| Formula | Space group | System | Theory | Remark | Result |
|---|---|---|---|---|---|
| zirconium iron silicide Zr6FeSi2 | P31m, #157 | substitutional zinc impurity at the silicon site, sublattice concentration 1/6 | DFT-r2SCAN | - | lattice constant a 7.569 Å; lattice constant c 3.495 Å; mean distance from the doped site to its 9 nearest neighbours 2.937 Å; change in volume per atom 0.497 % |
| Si5C | P2/m, #10 | substitutional gallium impurity at the silicon site (site 3 of 5), sublattice concentration 1/20 | DFT-r2SCAN | - | lattice constant a 6.318 Å; lattice constant b 3.547 Å; lattice constant c 8.855 Å; mean distance from the doped site to its 4 nearest neighbours 2.360 Å; change in volume per atom -0.032 % |
| ZnP2O4H4 | Pmma | S substituting for O (2-fold site), 1 in 16 | r2SCAN+D3(BJ) | - | lattice constant a 6.392 Å; lattice constant b 5.359 Å; lattice constant c 7.732 Å; mean distance from the doped site to its nearest neighbour 1.982 Å; change in volume per atom 7.098 % |
| Se | Pm-3m, #221 | substitutional phosphorus impurity, sublattice concentration 1/32 | DFT-r2SCAN | - | lattice constant a 2.806 Å; mean distance from the doped site to its 6 nearest neighbours 2.653 Å; change in volume per atom -0.890 % |
| Sc5GaN6 | P4/mmm | Si substituting for N (site 3 of 4), 16.7% Si | DFT-r2SCAN | - | lattice constant a 3.152 Å; lattice constant c 15.86 Å; mean distance from the doped site to its 6 nearest neighbours 2.831 Å; change in volume per atom 17.36 % |
| strontium ruthenium germanide SrRu2Ge2 | I4/mmm, #139 | substitutional aluminum impurity at the germanium site, sublattice concentration 1/10 | DFT-r2SCAN | - | lattice constant a 4.335 Å; lattice constant c 10.31 Å; mean distance from the doped site to its 4 nearest neighbours 2.446 Å; change in volume per atom 0.466 % |
| Si2C3 | Cm, #8 | substitutional germanium impurity at the carbon site (site 6 of 6), sublattice concentration 1/30 | DFT-HSE06 | - | lattice constant a 10.15 Å; lattice constant b 3.005 Å; lattice constant c 7.394 Å; mean distance from the doped site to its 4 nearest neighbours 2.044 Å; change in volume per atom 2.707 % |
| Ca2RhN2 | I4/mmm | - | DFT-r2SCAN | - | lattice constant a 3.582 Å; lattice constant c 12.31 Å |
| B5P2As2Sb | Imm2 | C substituting for B (next to 2 As and 2 Sb), 1 in 25 | DFT-r2SCAN | - | lattice constant a 3.369 Å; lattice constant b 3.367 Å; lattice constant c 23.94 Å; mean distance from the doped site to its 4 nearest neighbours 2.112 Å; change in volume per atom -0.522 % |
| Sc-Pd compound Sc2Pd | Fd-3m, #227 | substitutional lutetium impurity at the scandium site (14-fold site), sublattice concentration 1/16 | DFT-r2SCAN | - | lattice constant a 12.48 Å; mean distance from the doped site to its 2 nearest neighbours 2.912 Å; change in volume per atom 0.779 % |
| Ag2HgGeTe2Se2 | P1, #1 | - | DFT-PBEsol | - | lattice constant a 6.132 Å; lattice constant b 6.119 Å; lattice constant c 7.484 Å; density 6.608 g/cm³; mean distance to the nearest neighbour 2.546 Å; mean distance from Te to its 4 nearest neighbours 2.726 Å |
| niobium selenide Nb5Se4 | I4/m, #87 | substitutional molybdenum impurity at the niobium site (7-fold site), sublattice concentration 1/15 | DFT-r2SCAN | - | lattice constant a 9.926 Å; lattice constant c 3.445 Å; mean distance from the doped site to its 7 nearest neighbours 2.696 Å; change in volume per atom -0.490 % |
| ZrCo2Al | Fm-3m | Ga substituting for Al, 1 in 8 | DFT-r2SCAN | - | lattice constant a 6.042 Å; mean distance from the doped site to its 8 nearest neighbours 2.630 Å; change in volume per atom -0.115 % |
| cesium vanadium selenide CsV5Se8 | C2/m, #12 | substitutional iodine impurity at the selenium site (site 4 of 4), sublattice concentration 1/24 | DFT-PBEsol | doubtful | lattice constant a 18.29 Å; lattice constant b 3.470 Å; lattice constant c 9.186 Å; mean distance from the doped site to its 3 nearest neighbours 2.770 Å; change in volume per atom 1.969 % |
| Li-Zr-Rh-Pb compound LiZrRhPb | F-43m, #216 | substitutional antimony impurity at the lead site, sublattice concentration 1/8 | DFT-r2SCAN | - | lattice constant a 6.520 Å; mean distance from the doped site to its 8 nearest neighbours 2.778 Å; change in volume per atom -0.205 % |
| ordered Sn0.25Ge0.75O2 | P2/m, #10 | substitutional selenium impurity at the oxygen site (site 3 of 4), sublattice concentration 1/32 | DFT-r2SCAN | - | lattice constant a 4.532 Å; lattice constant b 2.986 Å; lattice constant c 9.177 Å; mean distance from the doped site to its 3 nearest neighbours 2.261 Å; change in volume per atom 3.736 % |